Calculated properties

r2SCAN+D3(BJ) run on InGaSe2 (P3m1) finished: lowest zone-center optical phonon frequency (negative if imaginary) = 17.78 1/cm